First-principles data

* chalcopyrite As2CdGe: r2SCAN+rVV10, at 300 K with vibrations volume 25.1 Å³/atom
* B2Co3Lu (P6/mmm, No. 191): rVV10 magnetic moment 0.00 μB/atom
* Cu3N (Pm-3m, No. 221), structure relaxed at the r²SCAN level: DD-r2SCANH with spin-orbit coupling calculated band gap 0.56 eV [experiment: band gap 1.75 eV]
* fluorite-type LuH2 (Fm-3m): optB88-vdW longitudinal speed of sound 4.33 km/s, transverse speed of sound 2.55 km/s, Debye temperature 381 K [experiment: Debye temperature 361 K]